Calculated properties

Within PBEsol, rhombohedral In2GaAlO6 [R3] (fixed Sc2GaAlO6 cell) is found to have an electron effective mass of 0.25 electron masses.
rhombohedral LaAlH6 [R-3m] (-0.5% biaxial strain parallel to (0001)) was studied in PBEsol, where its volume equals 9.2 Å³ per atom.